Compound	Symmetry	Case	Method	Result
tungsten germanide (WGe2)	I4/mmm	Ni-on-Ge substitution, 10% Ni doping	GAM	density of states within about 0.4 eV of the Fermi level 0.418 states/eV per atom
tantalum tungsten nitride (TaWN)	P31m	(10-10) facet, 4.5-Å-thick slab	r2SCAN meta-GGA	mean distance to the nearest neighbour 2.008 Å; distance between the film's outermost nuclei 3.061 Å; shortest distance between two atoms 1.977 Å